DFT results

[r²SCAN] Zr2MoAu (Fm-3m): density of states within about 0.2 eV of the Fermi energy = 0.765 states/eV per atom, ⟨vF⟩ = 4.342 10⁵ m/s
[HSE06] Ag7Sn (Fm-3m), +1.5% biaxial strain in the (111) plane: density of states within about 0.2 eV of the Fermi energy = 0.265 states/eV per atom, strain-induced change in total energy = 3.432 meV atom⁻¹, average of the two in-plane principal stresses (tension taken as positive) = 1.932 GPa
[r2SCAN+D3(BJ)] Sc4CSe3 (Cmmm): density of states within about 0.2 eV of the Fermi energy = 0.345 states/eV per atom
[LDA] rutile-type IrO2, +2% uniaxial strain along [110], other dimensions held: density of states within about 0.2 eV of the Fermi energy = 0.484 states/eV per atom, strain-induced change in total energy = 6.722 meV atom⁻¹, axial stress under uniaxial loading (tensile positive) = 10.56 GPa